With r2SCAN+rVV10, we obtain for C₁₁H₁₆N₂O₃ [P1̄, #2] a VB1–VB2 splitting of 0.21 eV. With r2SCAN+rVV10, we obtain for Cs₂Ag₂ZrSe₂S₂ [C2, #5] a VB1–VB2 splitting of 0.11 eV. With r2SCAN+rVV10, we obtain for Cs₄RbK₃Cl₈ [R3̄m, #166] a VB1–VB2 splitting of 0.00 eV. With r2SCAN+rVV10, we obtain for SeS [C2, #5] a VB1–VB2 splitting of 0.97 eV. Calculations on NaSmSe₂ [R3̄m, #166] with r2SCAN+rVV10 yield a VB1–VB2 splitting of 0.00 eV. Calculations on Sr₈AuP₅ [I4̄, #82] with r2SCAN+rVV10 yield a VB1–VB2 splitting of 0.00 eV. With r2SCAN+rVV10, we obtain for C₉H₁₂OS₅ [P1̄, #2] a VB1–VB2 splitting of 0.04 eV. With DFT-r2SCAN, we obtain for CdTcO₄I [C2/m, #12] a VB1–VB2 splitting of 0.39 eV. Calculations on Li2MgGeS4 [Pmn21] with DFT-r2SCAN yield a VB1–VB2 splitting of 0.01 eV. Calculations on Tl₂PtI₄Br₂ [C2/m, #12] with r2SCAN+rVV10 yield a VB1–VB2 splitting of 0.23 eV. With DFT-r2SCAN, we obtain for CsK₂Mg₂F₇ [I4/mmm, #139] a VB1–VB2 splitting of 0.00 eV. With r2SCAN+rVV10, we obtain for Mg₂CdBr₆·12H₂O [R3̄, #148] a VB1–VB2 splitting of 0.00 eV.